crystal  symmetry  case  functional  ionization energy [eV]
Mg1 N2 Zr1 (001) surface  #62  film thickness 11.1 Å  HISS  4.5